Computed values

Crystal, Symmetry, Functional, Remark, Density of states within about 0.4 eV of the Fermi level [states/eV per atom]
intermetallic PtAgGa2, Pmc21, DFT (r2SCAN), doubtful, 0.243